## Cu6AlGe [Pmm2]
DFT-r2SCAN results
interband imaginary permittivity ε″ at 0.5 eV: 89
interband imaginary permittivity ε″ at 0.75 eV: 50
interband imaginary permittivity ε″ at 1 eV: 23
interband imaginary permittivity ε″ at 1.25 eV: 12
interband imaginary permittivity ε″ at 1.5 eV: 7.8
interband imaginary permittivity ε″ at 2 eV: 6.2

## SrAl2Si2O8 [P-3c1]
DFT-r2SCAN results
Al 3p PDOS per atom integrated over occupied states: 0.7
barycentre of the filled part of the Al 3p band referenced to the valence band edge Ev: -3.46 eV
Si 3p PDOS per atom integrated over occupied states: 0.9
barycentre of the filled part of the Si 3p band referenced to the valence band edge Ev: -3.96 eV
O 2p PDOS per atom integrated over occupied states: 5.2
barycentre of the filled part of the O 2p band referenced to the valence band edge Ev: -2.38 eV

## Y3Ir2Sn3 [Cmcm], 193Ir Mössbauer spectroscopy
DFT-r2SCAN results
iridium isomer shift referenced to metallic iridium: 0.24 mm/s

## K3GdV2O8 [P21/m]
DFT-r2SCAN results
K 3p PDOS per atom integrated over occupied states: 6.0
barycentre of the filled part of the K 3p band referenced to the valence band edge Ev: -11.38 eV
Gd 5d PDOS per atom integrated over occupied states: 1.1
barycentre of the filled part of the Gd 5d band referenced to the valence band edge Ev: -2.47 eV
Gd 4f PDOS per atom integrated over occupied states: 7.1
barycentre of the filled part of the Gd 4f band referenced to the valence band edge Ev: -2.19 eV